Th7Te12 (P-6), neutral carbon interstitial, supercell of 38 atoms, under tellurium-rich conditions / r²SCAN / E_f: 0.19 eV
Pt3TeS4Se, neutral selenium-on-sulfur antisite (site 2 of 2) in a sheet, 36-atom supercell, elemental reference states / MACE-MPA-0 (machine-learned potential) / E_f: 0.00 eV
SrCuSi3 (I4mm), neutral silicon vacancy (4-fold site), 25-atom supercell, elemental reference states / r²SCAN / E_f: 0.73 eV
Hf2NbTe6, neutral tellurium vacancy (next to 3 Hf) in a sheet, 27-atom supercell, elemental reference states / HSE06 (remark: doubtful: it includes the strain energy of another functional's geometry) / E_f: 1.96 eV